{"formula": "CdHgZn5Se7", "sg": "R3m, No. 160", "xc": "DFT-PBEsol", "remark": "doubtful: the gap is so narrow that the bands may be inverted", "effective mass of electrons [mₑ]": 0.05}
{"formula": "CaGeF6", "sg": "Fm-3m, No. 225", "xc": "DFT-r2SCAN", "effective mass of electrons [mₑ]": 0.69}
{"formula": "Cs2Na3LiSbAs", "sg": "Pm, No. 6", "xc": "r2SCAN+D3(BJ)", "effective mass of electrons [mₑ]": 0.17}
{"formula": "RbKSe", "sg": "F-43m", "xc": "DFT-PBEsol", "effective mass of electrons [mₑ]": 0.31}
{"formula": "Sc2AlN3", "sg": "C2/m", "xc": "DFT-HSE06", "effective mass of electrons [mₑ]": 0.33}
{"formula": "BaAl2SnO6", "sg": "P-3m1, No. 164", "xc": "r2SCAN+D3(BJ)", "effective mass of electrons [mₑ]": 0.45}
{"formula": "Rb2SiP2", "sg": "Ibam, No. 72", "xc": "DFT-PBEsol", "effective mass of electrons [mₑ]": 0.60}
{"formula": "BaPbHf2O6", "sg": "Imm2, No. 44", "xc": "MS-B86bl", "effective mass of electrons [mₑ]": 0.42}
{"formula": "CdHgZn2S4", "sg": "I-4", "xc": "TASK", "effective mass of electrons [mₑ]": 0.21}
{"formula": "FrCsPb2F6", "sg": "Fm-3m", "xc": "r2SCAN+rVV10", "effective mass of electrons [mₑ]": 0.42}
{"formula": "NaLiS", "sg": "P42/mmc, No. 131", "xc": "SCAN+rVV10", "effective mass of electrons [mₑ]": 0.35}
{"formula": "MgHgS2", "sg": "R-3m, No. 166", "xc": "DFT-HSE06", "remark": "doubtful", "effective mass of electrons [mₑ]": 0.28}
{"formula": "Sr4Sn2TeSe5", "sg": "C2/m, No. 12", "xc": "AK13", "effective mass of electrons [mₑ]": 0.54}
{"formula": "SrCaAg4S4", "sg": "C2/m, No. 12", "xc": "MS-B86bl", "effective mass of electrons [mₑ]": 0.19}
{"formula": "Sr3BAsO3", "sg": "P63/mmc, No. 194", "xc": "DFT-r2SCAN", "effective mass of electrons [mₑ]": 0.28}
{"formula": "RhSc2AlS6", "sg": "R-3, No. 148", "xc": "vdW-DF2", "effective mass of electrons [mₑ]": 1.35}